Compound  Symmetry  Method  Result
CuPdO2  Pmna  r²SCAN+U  nearest neighbours (Cu–O) 1.95 Å; nearest neighbours (Pd–O) 2.02 Å
CuNiRhO4  Imma  r²SCAN+U  mean Bader basin volume (Cu) 11.4 Å³; mean Bader basin volume (Ni) 8.3 Å³; mean Bader basin volume (Rh) 10.7 Å³; mean Bader basin volume (O) 10.9 Å³
EuAl₂S₄  Cccm  r²SCAN  distance to the next valence band of its spin 0.00 eV; distance to the valence top of the other spin 2.77 eV
VO₂F  P2₁2₁2₁  r²SCAN shifted to the HSE06 gap  onset of direct absorption at 1 per μm 3.52 eV; calculated onset above band gap 0.01 eV; onset of direct absorption at 10 per μm 3.52 eV; direct absorption at 589 nm 0.00 per μm; efficiency of an ideal solar cell 0.5 μm thick by direct absorption 1.2 %
Ba₄NiAu  C2/c  r²SCAN  volume 40.6 Å³/atom
GaV2Te4  C2/m  r²SCAN+rVV10  log moment slope with log volume 0.25; hydrostatic bulk modulus 45.2 GPa
SrAuCrTe₃  P2₁/m  r²SCAN+rVV10  field gradient Vzz (Sr) 2.32 ×10²¹ V/m²; field gradient's asymmetry (Sr) 0.01; quadrupole coupling size (Sr) 17.1 MHz; highest NQR line (Sr) 2.85 MHz; field gradient Vzz (Cr) 0.71 ×10²¹ V/m²; field gradient's asymmetry (Cr) 0.83
CrZrSe₃  R3̄  r²SCAN  mean Bader basin volume (Cr) 11.5 Å³; mean Bader basin volume (Zr) 14.0 Å³; mean Bader basin volume (Se) 29.2 Å³